Computed values

crystal & space group & case & functional & remark & result & experimental value \\
\hline
SnPtSe4 (tin platinum selenide) & P21/m, no. 11 & - & rev-vdW-DF2 & - & lattice constant a 8.429 Å; lattice constant b 3.829 Å; lattice constant c 8.933 Å; density 7.328 g/cm³; mean distance to the nearest neighbour 2.595 Å; β of the conventional cell 98.19 ° & - \\
tetragonal PbTiO3 & - & +1.6% uniaxial strain along [110], other dimensions held & PET-OMat-S+D3(BJ) (machine-learned potential) & - & lowest optical phonon at the zone centre (negative if imaginary) 89.76 cm⁻¹ & - \\
MgCdW2O8 (magnesium cadmium tungsten oxide) & P2, no. 3 & +2.4% uniaxial strain along [001] & r2SCAN & doubtful & hole mass (harmonic mean over directions) 1.883 m_e & - \\
VSiC2 & P3m1, no. 156 & on the lattice of MoSiC2 & RPBE & - & density of states within about 0.4 eV of the Fermi level 0.440 states/eV per atom; spin polarisation near the Fermi level 16.65 %; largest spin moment on one atom 0.732 μB & - \\
Cu2SrO2 (copper strontium oxide) & I41/amd, no. 141 & - & MACE-MPA-0 (machine-learned potential) & - & volume 15.1 Å³/atom & - \\
GeSn5N8 & Pm & - & PBE & - & volume 16.2 Å³/atom & - \\
B3 MgO & - & on the lattice of ZnO & PBEsol+U & - & calculated smallest direct gap 3.522 eV & unstrained MgO (rock salt, Fm-3m): band gap 7.7 eV \\
BaSrTi2O6 & P4/mmm & +3% biaxial strain in the (001) plane & PBEsol & - & lattice constant a 5.743 Å; lattice constant c 3.869 Å; density 5.422 g/cm³; mean distance to the nearest neighbour 2.147 Å; shortest distance from O to its first shell of neighbours 1.934 Å; longest distance from O to its first shell of neighbours 2.031 Å & - \\
InAl2Sb3 & P3m1 & - & PET-OMAD-S (machine-learned potential) & - & elastic constant C44 21.65 GPa; Poisson's ratio (Hill average) 0.271; Vickers hardness (empirical estimate) 3.787 GPa; longitudinal speed of sound in a polycrystal 4.081 km/s; transverse speed of sound in a polycrystal 2.288 km/s; elastic Debye temperature 241.7 K & - \\
NiIn2S4 (nickel indium sulfide) & Fd-3m, no. 227 & -2.25% uniaxial strain along [111] & PBE & - & density of states within about 0.4 eV of the Fermi level 0.627 states/eV per atom; spin polarisation near the Fermi level -31.73 %; largest spin moment on one atom 0.857 μB & - \\
Ba2ZrSnO6 & Fm-3m & at 8 GPa & rigid-ion Morse (force field) & - & volume 13.8 Å³/atom & - \\
Cd3BeSe3Te & P3m1, no. 156 & - & PBEsol+D3(BJ) & - & volume 25.6 Å³/atom & - \\